{"formula": "hydrogen interstitial (H_i) in low-density amorphous InGaZnO4, density 4.75 g/cc", "case": "independent structural model 6 with 168 atoms", "xc": "DD-PBE0", "remark": "a learned potential made the glass; not checked against measurements", "thermodynamic transition level (+1/-1) below EC (most favorable site per charge state, only hydride configurations at q = -1) [eV]": 0.07, "trap depth below EC of the (+1/-1) level, with the energetically preferred site taken for each charge [eV]": 0.38}
{"formula": "O interstitial in 3:2:1 (In:Ga:Zn) amorphous In-Ga-Zn oxide", "case": "at a site where it rests at charge 0 as a peroxide ion, with O bonded to Ga at 1.89 Å, Ga at 2.06 Å, and O bonded to Ga at 2.08 Å, In at 2.15 Å, In at 2.34 Å", "xc": "HSE06 hybrid DFT", "remark": "a learned potential made the glass; not checked against measurements, and a related check on crystals missed; the RPA puts such levels lower in energy; one site in one model", "(0/2-) thermodynamic transition level below the conduction band edge [eV]": 0.65}